DFT results

We ran HSE06 on rhombohedral Rh3Cu (R-3m) and found that its DOS within ~0.2 eV of E_F is 0.673 states/eV per atom and its mean magnitude of the group velocity on the Fermi surface is 6.345 10⁵ m/s.
When the trigonal La3Bi2S(11-20) surface (P-3m1) (4.5 Å film) is calculated with r²SCAN, the DOS within ~0.2 eV of E_F is 0.472 states/eV per atom.
When the orthorhombic AgF3(100) surface (Pnma) (8.6 Å film) is calculated with WC, the DOS within ~0.2 eV of E_F is 0.373 states/eV per atom.
We ran r²SCAN on the monoclinic Sc2AgGa2(010) surface (C2/m) (4.2 Å film) and found that its DOS within ~0.2 eV of E_F is 1.012 states/eV per atom.
We ran PBEsol on the monoclinic Ca2Mg3Au2Ga(010) surface (Cm) (8.7 Å film) (remark: doubtful) and found that its DOS within ~0.2 eV of E_F is 0.608 states/eV per atom.
When the (10-10) surface of Y3NiCu2Al3 (P-62m) (12.0 Å film) is calculated with LDA, the DOS within ~0.2 eV of E_F is 0.875 states/eV per atom.
We ran r²SCAN on the monoclinic Ti5TaN6(010) surface (C2/m) (4.5 Å film) and found that its DOS within ~0.2 eV of E_F is 0.564 states/eV per atom.
When Au8Cu (I4/mmm) is calculated with HSE06, the DOS within ~0.2 eV of E_F is 0.222 states/eV per atom.
We ran r²SCAN on the tetragonal Hf2Rh2Au(100) surface (P4/mbm) (3.7 Å film) and found that its DOS within ~0.2 eV of E_F is 0.856 states/eV per atom.
We ran HSE06 on a thin (001)-oriented layer of NiCu3 (about 13 Å thick ({10-10} on the underlying hexagonal axes), with In for the outermost Cu) and found that its DOS within ~0.2 eV of E_F is 0.281 states/eV per atom.
When the tetragonal ZrIn2Al(100) surface (I4/mmm) (4.1 Å film) is calculated with LDA (remark: doubtful), the DOS within ~0.2 eV of E_F is 0.772 states/eV per atom.
We ran PBEsol on tetragonal MoRu3Al2 (P4/mmm) and found that its DOS within ~0.2 eV of E_F is 0.654 states/eV per atom.
We ran PBEsol on the tetragonal Pd6CuAs(100) surface (I4/mmm) (8.1 Å film) and found that its DOS within ~0.2 eV of E_F is 0.795 states/eV per atom.
We ran r2SCAN+D3(BJ)+SOC on tetragonal In4SnTe5 (I4/mmm) and found that its DOS within ~0.2 eV of E_F is 0.483 states/eV per atom.
When tetragonal Tm2Pd2In (P4/mbm) is calculated with r²SCAN, the DOS within ~0.2 eV of E_F is 1.391 states/eV per atom, the spin polarisation of the electronic states near the Fermi level is -65.77 % and the maximum local spin moment is 1.637 μB.
When the orthorhombic Ag7Al3(110) surface (Pmm2) (4.7 Å film) is calculated with HSE06 (remark: doubtful), the DOS within ~0.2 eV of E_F is 0.262 states/eV per atom.